First-principles data

r2SCAN gives lead telluride (space group P63/mmc) (+1% uniaxial deformation along [0001]) a median energy of the optical transitions of 2.652 eV, an energy relative to the unstrained cell of 0.584 meV/atom and a uniaxial stress, positive in tension of 0.522 GPa.
r2SCAN predicts that Ti2PdAg (space group Fm-3m) has a density of 7.724 g/cm³, a mean distance to the nearest neighbour of 2.787 Å, a lattice constant a of 6.436 Å and a mean distance from the Ti site to its 8 nearest neighbours of 2.787 Å.
LDA gives ordered GaP0.75As0.25 (space group R3m) a hole mass (harmonic mean over directions) of 0.184 m_e.
rVV10 predicts that C2H8ClNOGe (space group P-1) (at 1.5 GPa) has a mean electron mass of 1.15 m_e.
HISS gives Ti6Nb3FeRu2 (space group Cmmm) (-3% uniaxial deformation along [100]) a density of states within about 0.4 eV of the Fermi level of 0.537 states/eV per atom.
HSE06 predicts that Pb4SnSe2Te3 (space group R-3m) (+2.25% biaxial strain in the (0001) plane, other dimensions held) has a computed smallest direct gap of 0.885 eV, an energy relative to the unstrained cell of 9.661 meV/atom and a mean in-plane stress, positive in tension of 2.094 GPa.
PET-OMat-S (machine-learned potential) gives Pt2CoPdNi4Si4 (space group Amm2) (ε_biax = -0.5% in the (001) plane) an energy relative to the unstrained cell of 0.570 meV/atom and a mean in-plane stress, positive in tension of -1.469 GPa.
PET-OMAD-S+D3(BJ) (machine-learned potential) gives O1-nickel dioxide (space group P-3m1) (-1.6% uniaxial deformation along [1-100]) an energy relative to the unstrained cell of 2.368 meV/atom and a uniaxial stress, positive in tension of -4.849 GPa.
PBEsol predicts that Y2Ni4AlSi3 (space group P-4m2) (ε_biax = -1.6% in the (001) plane) has an energy relative to the unstrained cell of 4.570 meV/atom and a mean in-plane stress, positive in tension of -3.035 GPa.
r2SCAN predicts that Hf3Zr2In3 (space group Immm) has a bulk modulus of 106 GPa.
PBEsol gives NaSr2Fe2N3 (space group C2/c) (uniaxial [100] strain of -4.5%, laterally clamped) a largest spin moment on one atom of 1.785 μB, an energy relative to the unstrained cell of 10.74 meV/atom and a uniaxial stress, positive in tension of -4.987 GPa.
HSE06 gives PtAlIn (space group P4/nmm) (+2.25% uniaxial deformation along [100]) (remark: doubtful) an energy relative to the unstrained cell of 1.611 meV/atom.